Simulation summary

The Ge_Si defect in Pt2 Si2 Zn1 (space group C2/m) (8.33% Ge-doped) was studied in PBEsol, where its D(E) averaged from about 0.4 eV below to about 0.4 eV above EF equals 0.278 states/eV per atom.